Within rev-vdW-DF2, AlH(CH3)* on Al/Rh-terminated RhAl(110) precovered with 15.8 Al*/nm² (1.01 nm² cell) (remark: the surface itself rearranges; an adsorbed state may be short-lived) is found to have a shortest bond from adsorbate Al to surface Al of 2.66 Å, a shortest bond from adsorbate H to surface Al of 1.73 Å, a Al-C bond length within the adsorbate of 1.97 Å, a C-H bond length within the adsorbate of 1.10 Å and a Al-H bond length within the adsorbate of 1.84 Å.
Within LAK on r2SCAN geometries, a Ga atom (bonded to 4 O; 3.87 Å from the defect) at interstitial H (charge -1; as a hydroxyl; nearest metals Ga at 2.4 Å, In at 2.5 Å, In at 2.8 Å, In at 3.0 Å and In at 3.6 Å) in amorphous multicomponent oxide with In, Ga and Zn cations in a mole ratio of 3:2:1 (remark: such values missed their lab check; a learned potential made the glass; it may ionize in a larger cell; metals trap two of the electrons, and in HSE06 such forms are almost never as stable as charge +1) is found to have a quadrupole coupling C_Q of ⁷¹Ga of 14.9 MHz.
a Si₂Ge≡Ge• centre near the SiO2/relaxed Si0.5Ge0.5(001) interface (0.5 Å into the Si0.5Ge0.5 from interface 2, total charge 0, reaction: Ge-H + HCl → Ge-Cl + H2) was studied in r2SCAN + harmonic transition-state theory (remark: one path at one site in one model; the start differs between HSE06 and r2SCAN; only H's modes are counted; no tunnelling; not checked against measurements), where its kinetic isotope effect on the forward rate, hydrogen over deuterium (at 125 °C) equals 1.8 and its kinetic isotope effect on the forward rate, hydrogen over deuterium (at 400 °C) equals 1.5.
An O atom (neighbours Zn at 1.92 Å (which has 4 O), Zn at 1.97 Å (4 O), Zn at 2.03 Å (3 O), Zn at 2.04 Å (4 O); 3.44 Å from the defect) at an O vacancy (charge 0; the missing O was bonded to 4 Zn; nearest metals Zn at 1.6 Å, Zn at 1.9 Å, Zn at 1.9 Å, Zn at 3.0 Å and In at 3.6 Å) in amorphous multicomponent oxide with In, Ga and Zn cations in a mole ratio of 1:1:4 was studied in r2SCAN ΔSCF (remark: not checked against measurements; a learned potential made the glass), where its core-level O 1s binding-energy shift (relative to its element's mean in the defect-free film) equals 0.18 eV.
Within r2SCAN+rVV10, an unsupported (100) nanosheet comprising 6 cationic layers of orthorhombic Pca21-Hf0.5Zr0.5O2 (polar axis c, Hf and Zr in alternate planes, 1×2 cell, bare, doped with 2 Sc for Hf and 1 O vacancy per 51 Å² cell, dopants in the outermost cation layer at the face with the lower vacuum level before doping) (remark: not checked against measurements; the k-mesh can miss a band edge) is found to have an ionisation energy (face with the higher vacuum level before doping) of 7.58 eV, an ionisation energy (face with the lower vacuum level before doping) of 6.97 eV, an electron affinity (face with the higher vacuum level before doping) of 3.58 eV, an electron affinity (face with the lower vacuum level before doping) of 2.96 eV and a calculated band gap (counting any surface states) of 4.01 eV.
Within ωB97M-V/SMD//B3LYP-D4, the transition state in the aqueous cleavage of the Mo-O bond of MoO2(OH)-OMoO2OH (a cluster model of MoO3) by OH⁻ (1 further explicit water, etchant at 1 mol/L, hydrolysis; at this point: Mo-O breaks) is found to have a Mo-O Wiberg bond order (bond to the leaving group) of 0.07, an intrinsic atomic orbital charge on the central Mo of 1.94 e and an intrinsic atomic orbital charge on the leaving O of -0.78 e.
Within r²SCAN, an O atom (bonded to 4 Zn; 3.95 Å from the defect) at interstitial H (charge -1; as a hydroxyl; nearest metals Ga at 2.3 Å, Zn at 2.4 Å, Ga at 2.6 Å, Ga at 2.7 Å and Zn at 2.8 Å) in amorphous GaZnO_x (Ga/Zn = 1/2) (remark: not checked against measurements; a learned potential made the glass; it may ionize in a larger cell; metals trap two of the electrons, and in HSE06 such forms are almost never as stable as charge +1; without the cell's charged background, about 0.2 eV higher per unit of positive charge; with the core hole its sign may differ) is found to have an initial-state O 1s binding-energy shift (relative to its element's mean in the defect-free film) of -0.15 eV and an initial-state O 1s binding-energy shift (relative to the same atom without the defect) of 0.08 eV.
A C atom (in C4H13N2Si; bonded to 3 H and N; C-N 1.45 Å; one of 2 alike) of reacted SiH(NMe2)3 (split into C4H13N2Si (on Ga and N) and C2H6N (on Ga)) on bare GaN(10-10) (coverage 1.01 per nm²) was studied in r2SCAN ΔSCF on r2SCAN+rVV10 geometries (remark: not checked against measurements; other products may be lower), where its core-level C 1s binding-energy shift (relative to C bonded to 3 H and N in gaseous SiH(NMe2)3) equals -0.42 eV, its initial-state part of the C 1s shift (relative to C bonded to 3 H and N in gaseous SiH(NMe2)3) equals 0.89 eV and its final-state (screening) part of the C 1s shift (relative to C bonded to 3 H and N in gaseous SiH(NMe2)3) equals -1.31 eV.
Within r2SCAN molecular dynamics, the recoil ejection of Cl from the surface of monolayer of MoS2, then modified (added Cl: 2.9 per nm²) (kick along the outward normal to the Cl atom, which has 1 Cl-Mo bond to the surface and is outermost, 1.40 nm² cell at 0 K, one trajectory after a recoil of 3.439 eV) is found to have a magnetic moment within the Cl's atomic spheres (at 14 fs) of 0.02 μB, a magnetic moment within the Cl's atomic spheres (at 27.08 fs) of 0.11 μB, a magnetic moment within the Cl's atomic spheres (at 47.06 fs) of 0.27 μB and a magnetic moment within the Cl's atomic spheres (at 71.87 fs) of 0.42 μB.
Within HSE06 ΔSCF, an O atom (bonded to 2 Si at 1.67 to 1.68 Å and 1 Hf at 2.38 Å; 2.6 Å from the defect's centre; 1.5 Å into the amorphous SiO2 from the interface) at interstitial H (charge -1; 1.8 Å into the amorphous SiO2 from the interface) in a stack of amorphous HfO2 on an amorphous SiO2 substrate (remark: atoms' shifts narrowly missed their lab check; one small model of the interface) is found to have a core-level O 1s binding-energy shift (relative to the same atom without the defect) of -0.60 eV.
Within optB86b-vdW on r2SCAN geometries, solute W atoms in IrSi in Pnma (rich limits set by the pure elements or spontaneous vacancies, ignoring other compounds) (remark: not checked against measurements) is found to have an equilibrium activation energy of diffusion as an interstitial, from its most stable site (Ir-rich) of 3.75 eV and an equilibrium activation energy of diffusion as an interstitial, from its most stable site (Si-rich) of 4.43 eV.
Within HSE, a substitutional Cu impurity at the Y site (Cu_Y) in cubic O3Y2 in Ia-3 (charge -1, spin 1/2, on the Y site with 6 O at a mean 2.28 Å, about C1 symmetry, nucleus: O with 1 Cu at 2.05 Å and 3 Y at 2.24 to 2.33 Å, 2.05 Å from the atom with the most spin) is found to have an isotropic ¹⁷O hyperfine coupling a of -19.3 MHz, an axial ¹⁷O hyperfine coupling b (A∥ = a + 2b) of -7.77 MHz, a quadrupole coupling eQVzz/h of ¹⁷O of -3.25 MHz, a field-gradient asymmetry η of 0.04, a net spin on the atom (in its Voronoi cell) of 0.041 electrons and a net s spin on the atom (in its PAW sphere) of 0.003 electrons.